PBEsol+DMFT run on Fe3Sn2 [R-3m], P = 4.5 GPa finished: highest long-lived on-site d-electron moment in the paramagnetic (PM) phase = 1.371 μ_B, largest unscreened (instantaneous) d-shell local moment = 2.111 μ_B, QP mass enhancement = 3.326
hybrid DFT (HSE06) run on CsMnBiCl6 [P312] finished: calculated band gap = 4.62 eV